Calculated properties

a freestanding HfO₂ membrane with (001) faces and 6 cation layers, derived from the polar oIII polymorph (Pca2_1) (polar axis [001], adsorbed species: NH₂⁻ (positive face) and H⁺ (negative face), 1 each per 26 Å²) was studied in HSE06 on r2SCAN+rVV10 geometries (remark: not checked against measurements; sensitive to the arrangement of H; the k-mesh can miss a band edge), where its electron affinity (from the bulk band edge, polarization's positive face) equals 0.10 eV and its electron affinity (from the bulk band edge, polarization's negative face) equals 1.38 eV.